First-principles data

r2SCAN+rVV10 run on amorphous Al₂O₃ with 7.2 F/nm², ligand transfer F* + B(CH3)3 → CH3* + BF(CH3)2, which hands CH3 to a top Al atom (originally bonded to 2 O and 2 F), 1.11 nm² supercell (remark: this method missed its lab check on barriers; a more strongly bound state lies off this path; one patch of a glass that a learned potential made; the surface is metastable, as it has a lower form) finished: overall barrier (largest rise from any state to a later one, desorption included) = 0.75 eV
r2SCAN meta-GGA run on ruthenium (P6₃/mmc), Cl-N complex (off-center substitutional Cl at the Ru site, interstitial N), supercell size: 96 sites (remark: not checked against measurements; may include binding to the vacancy beside Cl; the interaction reaches far, so further shells and periodic images may matter; only an order of magnitude, with no vibrational entropy) finished: log10 of the equilibrium pairing constant (the pairs' concentration over the product of the lone atoms', all per host atom, in dilute solution at 100 °C) = 15.0, log10 of the equilibrium pairing constant (the pairs' concentration over the product of the lone atoms', all per host atom, in dilute solution at 400 °C) = 8.5
DD-RSH-CAM run on 2H-MoSe2 (P63/mmc), Sr on Mo's site (remark: not converged with the cell's size) finished: zero phonon line (hole capture at charge -2) = 0.97 eV, relaxation energy (hole capture at charge -2) = 0.02 eV, emission peak if radiative (hole capture at charge -2) = 0.94 eV, emission width at 300 K (hole capture at charge -2) = 0.08 eV
r2SCAN meta-GGA run on TiSi2 (Fddd), S on Si's site near Si on Ti's site, with a the shortest axis and c the longest finished: distance from the S defect atom to the nearest Si site of the perfect lattice = 0.14 Å
HSE06-D3(BJ)//r2SCAN+rVV10 with a CCSD(T) cluster correction run on diamond(100)-(2×1), with one F on each dimer atom, etch step (*C)2(*CF)CF + HF(g) → (*C)2CF2 + *CHF (HF breaking the C-C dimer bond), 1.01 nm² cell (remark: r2SCAN+rVV10 missed its lab check on barriers) finished: activation barrier (from the adsorbed state) = 6.88 eV, transition-state energy (relative to the separated reactants) = 6.82 eV, reverse barrier = 1.01 eV, overall barrier (largest rise from any state to a later one) = 6.88 eV
r2SCAN meta-GGA run on amorphous Ga-Zn-O with Ga:Zn = 1:5, Zn atom (bonded to 4 O; 3.09 Å from the defect) at interstitial H (charge -1; as H on metal; nearest metals Zn at 1.6 Å, Zn at 1.7 Å, Zn at 3.1 Å, Zn at 3.5 Å and Ga at 3.5 Å) (remark: not checked against measurements; a learned potential made the glass; usually not the lowest form at this charge; includes a lasting rearrangement of the glass; without the cell's charged background, about 0.2 eV higher per unit of positive charge; with the core hole its sign may differ) finished: initial-state Zn 1s binding-energy shift (relative to its element's mean in the defect-free film) = -0.30 eV, initial-state Zn 1s binding-energy shift (relative to the same atom without the defect) = -0.20 eV
r2SCAN meta-GGA run on native N atom near the interface of Si₄O₅N₂ on Si(001), 0.6 Å into the Si from interface 1, total charge +1, reaction: H in a bond of the channel → H on the interface's N (remark: one path at one site in one model; the products have a lower arrangement; not checked against measurements) finished: reverse barrier = 1.10 eV, reaction energy (final less initial state) = 0.27 eV
RPBE//r2SCAN+rVV10 run on clean AlN(101̄0) surface, etch step *NH2 + *NH → *N + NH3(g) (NH3 forming from NH2 and a neighbouring NH; once the site has reacted with 3 HBr), cell area 0.93 nm² (remark: not checked against measurements; the initial surface may have a lower form) finished: activation barrier = 2.92 eV, reverse barrier (from the adsorbed products) = 0.32 eV
r2SCAN ΔSCF on r2SCAN+rVV10 geometries run on adsorbate-free Cu(111), I atom (bonded to 3 Cu of the surface; one of 3 alike) of reacted GaI3 (split into GaI (on Cu) and 2 × I (on Cu)), coverage = 1.14/nm2 (remark: its lab check passed, but had no case like this; other products may be lower) finished: core-level I 3d5/2 binding energy (from the Fermi level, calibrated to one measured line) = 619.37 eV
optB88-vdW//rev-vdW-DF2 run on bond scission in Co(CH₂CHCH₂)(CO)₃* to give Co(CH₂CHCH₂)(CO)₂* and CO* on Si-terminated CoSi₂(111) with a pre-existing Cl adlayer of 8.1 atoms per nm², supercell area of 1.49 nm² (remark: the same calculation in rev-vdW-DF2 missed its lab check on clean surfaces' barriers; the layer rearranges into a higher form than its reference, and a lower one may exist; the barrier may be far too high, as the top wasn't joined to the reactant; any barrier to entering the layer is left out; no saddle, as the path falls straight to the products) finished: energy of the proposed path's top relative to the gas-phase reactant = -0.20 eV
r2SCAN+rVV10 run on wurtzite-type Zn₀.₆₇Mg₀.₃₃O(0001) capacitor with Al-terminated CoAl(001) electrodes at zero bias, 8 cation planes thick, ordered alloy with zigzag chains of the rarer cation, CsCl-type CoAl strained to fit the film, single domain, planes counted from the interface that the polarization points away from (remark: not checked against measurements; an interface reacted) finished: mean cation Bader charge in cation plane 7 = 1.24 e, mean cation Bader charge in cation plane 8 = 0.92 e
r2SCAN meta-GGA run on m-hafnia, defect pair of substitutional S on the O site and substitutional Y on the Hf site, charge -1, on the O site with 3 Hf at 2.04 to 2.14 Å, atom: Hf with 6 O at 2.05 to 2.28 Å and 1 S at 2.38 Å, 2.4 Å from the defect finished: Bader charge of Hf (ground state) = 2.54 e, change in the Bader charge of Hf (from the perfect crystal) = -0.11 e